- O vacancy near the SiO2/4H-SiC(1-100) interface, interface 1, depth 0.4 Å into a-SiO2, 2 silicon neighbors: HSE06 hybrid DFT (remark: one site in one model; its rebonding leaves an atom further out short of a bond; involves a charge that breaks a bond of the interface's own) M_tot (spin) for charge state -1 1 μ_B, shortest Si–Si internuclear distance across the vacancy with defect charge q = -1 3.87 Å, largest atomic Hirshfeld spin population, on Si, charge state -1 0.57 μ_B